First-principles data

interstitial O segregant at a Σ9 symmetric tilt grain boundary in BCC Mo (boundary plane (114), tilt axis [1-10]), 1 O atom per 0.21 nm² of GB, loaded normal to the GB at 0 K, lateral dimensions fixed, 36-site bicrystal, minimum width 4.5 Å, GB spacing 14 Å, strain relative to the clean bicrystal length, tension positive / r²SCAN (remark: not fully relaxed) / normal stress under 18% tensile strain: 14.0 GPa
Mo in place of Cu at a Σ5 symmetric tilt grain boundary in FCC Cu (boundary plane (210), tilt axis [001]), 1 Mo atom per 0.14 nm² of GB, loaded normal to the GB at 0 K, lateral dimensions fixed, 30-site bicrystal, minimum width 3.6 Å, GB spacing 12 Å, strain relative to the clean bicrystal length, tension positive / PBEsol / normal stress under 18% tensile strain: 21.3 GPa / normal stress under 21% tensile strain: 22.4 GPa / normal stress under 24% tensile strain: 22.9 GPa / normal stress under 27% tensile strain: 23.1 GPa / normal stress under 28.5% tensile strain: 23.1 GPa / normal stress under 29.25% tensile strain: 23.1 GPa
Ga in place of Al at a Σ5 symmetric tilt grain boundary in FCC Al (boundary plane (210), tilt axis [001]), 1 Ga atom per 0.18 nm² of GB, loaded normal to the GB at 0 K, lateral dimensions fixed, 32-site bicrystal, minimum width 4.0 Å, GB spacing 15 Å, strain relative to the clean bicrystal length, tension positive / PBEsol (remark: not fully relaxed) / normal stress under 21% tensile strain: 5.8 GPa